[DFT-HSE06] TaNbMo2P4 in P3m1: D(E) averaged from about 0.4 eV below to about 0.4 eV above EF = 0.315 states/eV per atom
[DFT-r2SCAN] BaLaAs in Fmmm: D(E) averaged from about 0.4 eV below to about 0.4 eV above EF = 0.875 states/eV per atom, Hill-averaged shear modulus GH = 18.35 GPa, Young's modulus (Voigt–Reuss–Hill average) = 47.48 GPa, Poisson's ratio (Hill) = 0.294, isotropic aggregate VP = 3.296 km/s, S-wave velocity of the polycrystalline material = 1.781 km/s
[r2SCAN+rVV10] La2Ni3GaGe4 in P-4m2, tetragonal, neutral interstitial germanium, calculated in a cell of 30 atoms: D(E) averaged from about 0.4 eV below to about 0.4 eV above EF = 0.364 states/eV per atom
[HSE12s] Y5Ge3 in P6_3/mcm, hexagonal, germanium-site silicon, 1/12 substitution: D(E) averaged from about 0.4 eV below to about 0.4 eV above EF = 0.453 states/eV per atom
[MS-PBEl] La2Au3GaAl4 in P-4m2, tetragonal, neutral aluminum vacancy (site 3 of 3), calculated in a cell of 30 atoms: D(E) averaged from about 0.4 eV below to about 0.4 eV above EF = 0.510 states/eV per atom
[DFT-PBEsol] Zr4O in Pm-3m: D(E) averaged from about 0.4 eV below to about 0.4 eV above EF = 0.833 states/eV per atom
[DFT-r2SCAN] NbV3Ir4 in I4/mmm, tetragonal: D(E) averaged from about 0.4 eV below to about 0.4 eV above EF = 0.991 states/eV per atom
[DFT-PBEsol] AuCuIn2Sn4 in P3m1, neutral Sn-on-Cu antisite, 32-atom cell: D(E) averaged from about 0.4 eV below to about 0.4 eV above EF = 0.418 states/eV per atom
[DFT-HSE06] Fe3ZnC in Pm-3m, cubic (remark: doubtful: the cells may differ in a second way, such as a distortion that only some of them made, so their differences needn't come from the stated change): D(E) averaged from about 0.4 eV below to about 0.4 eV above EF = 0.425 states/eV per atom, electron spin polarization in an energy window around EF = -66.16 %, maximum site-projected spin moment = 2.950 Bohr magnetons
[rev-vdW-DF2] WHfTe4 in Cm, monoclinic: D(E) averaged from about 0.4 eV below to about 0.4 eV above EF = 0.651 states/eV per atom
[vdW-DF2] Ba2MoO4 in I4/mmm, tetragonal: D(E) averaged from about 0.4 eV below to about 0.4 eV above EF = 0.410 states/eV per atom
[OFR2] Ta2NbTe4 in Pm, monoclinic: D(E) averaged from about 0.4 eV below to about 0.4 eV above EF = 0.427 states/eV per atom